Simulation summary

SrTaNO2 (Pmc21)
functional: DFT (r2SCAN)
ΔH<sub>f</sub>: -2.71 eV per atom

Fe<sub>4</sub>As<sub>3</sub>PSe<sub>4</sub> (P1, triclinic)
functional: DFT (r2SCAN)
ΔH<sub>f</sub>: -0.22 eV per atom

GaIn<sub>2</sub>Sc<sub>6</sub>Al<sub>3</sub>N<sub>12</sub> (P-1, triclinic)
functional: DFT-PBEsol
ΔH<sub>f</sub>: -1.28 eV per atom

Ga<sub>2</sub>AuAgZrMg<sub>2</sub> (P2/m, monoclinic)
functional: DFT-PBEsol
ΔH<sub>f</sub>: -0.40 eV per atom

AgCsTeCl<sub>6</sub> (P312, trigonal)
functional: hybrid DFT (HSE06)
remark: doubtful: it includes the strain energy of another functional's geometry
ΔH<sub>f</sub>: -0.97 eV per atom

BeSeO (P213)
functional: DFT-PBEsol
ΔH<sub>f</sub>: -0.77 eV per atom

Ti4RuPd (P4/mmm)
functional: DFT-PBEsol
ΔH<sub>f</sub>: -0.49 eV per atom

Sb<sub>2</sub>SeTe<sub>2</sub> (P2<sub>1</sub>/m, monoclinic)
functional: r2SCAN+D3(BJ)
ΔH<sub>f</sub>: -0.16 eV per atom

CaIrO3 (R-3)
functional: optB88-vdW
remark: doubtful: it includes the strain energy of another functional's geometry
ΔH<sub>f</sub>: -1.92 eV per atom

Ti<sub>6</sub>In<sub>2</sub>Se (titanium indium selenide) (Fm-3m, cubic)
functional: DFT-PBEsol
ΔH<sub>f</sub>: -0.37 eV per atom

intermetallic CoAgAl<sub>2</sub> (I-4m2, tetragonal)
functional: hybrid DFT (HSE06)
remark: doubtful: it includes the strain energy of another functional's geometry
ΔH<sub>f</sub>: 0.01 eV per atom

CsAuZnSe<sub>2</sub> (cesium gold zinc selenide) (Cmme, orthorhombic)
functional: DFT-PBEsol
ΔH<sub>f</sub>: -0.72 eV per atom